Simulation summary

At the r2SCAN+D3(BJ) level, pyrite-type GeN2 (+0.5% biaxial strain in the (001) plane) shows a volume of 8.5 Å³/atom. According to DD-r2SCANH, In2SeS (space group #8) (+2% uniaxial strain along [010], other dimensions held) has a calculated band gap of 1.97 eV. According to PET-OMat-S (machine-learned potential), the tungsten molybdenum titanium carbide WMoTiC3 (space group #174) has a volume of 10.5 Å³/atom. According to HSE06+D3(BJ), the potassium thorium bromide K2ThBr6 (space group #162) (+2% uniaxial strain along [11-20], other dimensions held) has a calculated smallest direct gap of 5.559 eV, an energy relative to the unstrained cell of 0.987 meV/atom and a uniaxial stress, positive in tension of 0.422 GPa. At the HSE06 hybrid DFT level, W2RuNi intermetallic (space group #25) shows an energy of formation of 0.15 eV/atom. At the r2SCAN meta-GGA level, TaCu2Al intermetallic (space group #123) shows a volume of 13.8 Å³/atom. At the rVV10 level, VMoNbS6 (space group Cm) (-2% biaxial strain in the (001) plane) (remark: without LO-TO splitting) shows a top optical phonon of 415 cm-1. According to DFT (PBEsol), NbMo3Al4 intermetallic (space group #6) has a density of states within about 0.2 eV of the Fermi level of 0.518 states/eV per atom, a shear modulus (Hill average) of 60.56 GPa, a Young's modulus (Hill average) of 162.6 GPa, a Poisson's ratio (Hill average) of 0.343, a longitudinal speed of sound in a polycrystal of 6.182 km/s and a transverse speed of sound in a polycrystal of 3.026 km/s. At the BLYP level, Mg3BeO4 (space group P63mc) shows a mean electron mass of 0.42 m_e. According to HLE17, RbScTe2 (space group R-3m) has a mean electron mass of 1.03 m_e. According to HSE06 hybrid DFT, the lutetium scandium oxide LuSc3O6 (space group #146) has a calculated band gap of 6.19 eV. At the SCAN+rVV10 level, ScGaAlN3 (space group Imm2) shows an energy of formation of -1.27 eV/atom.